compound & space group & case & functional & remark & result \\
\hline
(0001)-oriented α-Al$_2$O$_3$ with its surface hydroxylated to 15.3 bridging OH per nm² & - & surface O atom (bonded to H and 2 Al, and to Zr of the adsorbate; level with the adsorbate-free surface's top heavy atom) beside the adsorbed product of the step O-H* + O-ZrCl3* → (O)2ZrCl2* + HCl (earlier: ZrCl4 binds at O-H and loses Cl as HCl), coverage = 0.73/nm2 & PBEsol ΔSCF on r²SCAN+rVV10 geometries & its lab check passed, but had no case like this; the product may have lower forms & core-level O 1s binding-energy shift (relative to the substrate's own line) 1.97 eV \\
amorphous InZnO_x (In/Zn = 1/3) & - & O atom (neighbours Zn at 1.91 Å (which has 4 O), Zn at 1.93 Å (4 O), Zn at 1.93 Å (4 O), Zn at 2.46 Å (5 O); 3.02 Å from the defect) at interstitial H (charge -1; as H on metal; nearest metals Zn at 1.6 Å, Zn at 1.7 Å, Zn at 2.8 Å, Zn at 3.1 Å and Zn at 3.2 Å) & HSE06 ΔSCF on r²SCAN geometries & not checked against measurements; a learned potential made the glass; usually not the lowest form at this charge; includes a lasting rearrangement of the glass; without the cell's charged background, about 0.2 eV higher per unit of positive charge & core-level O 1s binding-energy shift (relative to its element's mean in the defect-free film) -0.29 eV \\
amorphous Ga-Zn oxide (Ga:Zn = 1:2) & - & O atom (neighbours Zn at 1.92 Å (which has 3 O), Zn at 1.98 Å (4 O), Zn at 1.99 Å (4 O), Zn at 2.04 Å (4 O)), defect-free, quenched sample 7 & LAK ΔSCF on r²SCAN geometries & not checked against measurements; a learned potential made the glass & core-level O 1s binding-energy shift (relative to its element's mean in the defect-free film) 0.34 eV \\
amorphous GaZnO_x (Ga/Zn = 5/1) & - & O atom (of a hydroxyl; neighbours Ga at 1.89 Å (which has 4 O), Ga at 1.89 Å (4 O); H at 0.973 Å; 0.97 Å from the defect) at interstitial H (charge +1; as a hydroxyl; nearest metals Ga at 2.4 Å, Ga at 2.4 Å, Ga at 2.8 Å, Ga at 3.0 Å and Ga at 3.1 Å) & LAK ΔSCF on r²SCAN geometries & a learned potential made the glass; without the cell's charged background, about 0.2 eV higher per unit of positive charge & core-level O 1s binding-energy shift (relative to its element's mean in the defect-free film) 2.10 eV \\
amorphous InGaO_x (In/Ga = 3/1) & - & O atom (neighbours Ga at 1.93 Å (which has 4 O), In at 2.11 Å (5 O), In at 2.21 Å (6 O), In at 2.24 Å (6 O)), defect-free quenched configuration #5 & LAK ΔSCF on r²SCAN geometries & not checked against measurements; a learned potential made the glass & core-level O 1s binding-energy shift (relative to its element's mean in the defect-free film) 0.76 eV \\
amorphous InZnO_x (In/Zn = 2/1) & - & O atom (neighbours Zn at 1.93 Å (which has 4 O), Zn at 2.07 Å (3 O), In at 2.16 Å (6 O), In at 2.41 Å (6 O); 3.54 Å from the defect) at an O vacancy (charge 0; the missing O was bonded to 1 In and 2 Zn; nearest metals Zn at 1.7 Å, In at 1.8 Å, Zn at 2.4 Å, In at 3.5 Å and In at 3.5 Å) & LAK ΔSCF on r²SCAN geometries & not checked against measurements; a learned potential made the glass; includes a lasting rearrangement of the glass & core-level O 1s binding-energy shift (relative to its element's mean in the defect-free film) -0.05 eV \\
amorphous In$_2$O$_3$ (a-In$_2$O$_3$) & - & O atom (of a hydroxyl; neighbours In at 2.19 Å (which has 5 O), In at 2.31 Å (6 O), In at 2.47 Å (5 O); H at 0.974 Å; 0.97 Å from the defect) at interstitial H (charge +1; as a hydroxyl; nearest metals In at 2.6 Å, In at 2.7 Å, In at 3.1 Å, In at 3.3 Å and In at 3.4 Å) & LAK ΔSCF on r²SCAN geometries & a learned potential made the glass; includes a lasting rearrangement of the glass; without the cell's charged background, about 0.2 eV higher per unit of positive charge & core-level O 1s binding-energy shift (relative to its element's mean in the defect-free film) 1.32 eV \\
alpha-quartz SiO2 & P3221 & Hf on Si's site next to interstitial Na, charge +1, atom: O with 1 Si at 1.62 Å, 1 Hf at 1.96 Å and 1 Na at 2.48 Å, 2.0 Å from the defect & r²SCAN ΔSCF & such values missed their lab check & core-level O 1s binding-energy shift (relative to the perfect crystal) 0.16 eV; initial-state part of the O 1s shift (relative to the perfect crystal) 0.74 eV; final-state (screening) part of the O 1s shift (relative to the perfect crystal) -0.58 eV \\
monoclinic HfO2 & P21/c & Si on Hf's site next to interstitial Cu, charge -1, atom: O with 1 Si at 1.69 Å and 2 Hf at 2.09 to 2.15 Å, 1.7 Å from the defect & HSE06 ΔSCF on r²SCAN geometries & such values missed their lab check & core-level O 1s binding-energy shift (relative to the same site in the perfect crystal) 0.50 eV; core-level O 1s binding-energy shift (relative to the mean over O's sites in the perfect crystal) 0.24 eV \\
amorphous multicomponent oxide with In, Ga and Zn cations in a mole ratio of 1:3:6 & - & O atom (neighbours Ga at 1.86 Å (which has 4 O), Zn at 1.97 Å (5 O), Zn at 2.03 Å (4 O), Zn at 2.07 Å (4 O)), defect-free quenched configuration #6 & HSE06 ΔSCF on r²SCAN geometries & not checked against measurements; a learned potential made the glass & core-level O 1s binding-energy shift (relative to its element's mean in the defect-free film) 0.01 eV \\
amorphous In-Ga-Zn oxide (In:Ga:Zn = 3:1:1) & - & O atom (neighbours In at 2.04 Å (which has 5 O), In at 2.08 Å (5 O), In at 2.11 Å (5 O); 2.85 Å from the defect) at an O vacancy with one H 3.6 Å away (charge -1; as H on metal; the missing O was bonded to 2 In and 1 Zn; the metals nearest to the vacant site are In at 1.6 Å, In at 2.1 Å, In at 2.2 Å, Zn at 2.6 Å and Zn at 3.1 Å) & HSE06 ΔSCF on r²SCAN geometries & not checked against measurements; a learned potential made the glass; it may ionize in a larger cell; metals trap two of the electrons, and in HSE06 such forms are almost never as stable as charge +1; without the cell's charged background, about 0.2 eV higher per unit of positive charge & core-level O 1s binding-energy shift (relative to its element's mean in the defect-free film) -0.22 eV \\
hydroxylated m-ZrO$_2$(001) at a bridging OH coverage of 7.5 nm⁻² & - & O atom (in C2H3O2; bonded to C, and to Zr of the surface) of reacted acetic acid (split into C2H3O2 (on Zr) and H (on O)), coverage = 0.93/nm2 & r²SCAN ΔSCF on r²SCAN+rVV10 geometries & not checked against measurements; other products may be lower & core-level O 1s binding-energy shift (relative to O bonded to C in gaseous AcOH) -1.62 eV; initial-state part of the O 1s shift (relative to O bonded to C in gaseous AcOH) 0.28 eV; final-state (screening) part of the O 1s shift (relative to O bonded to C in gaseous AcOH) -1.90 eV \\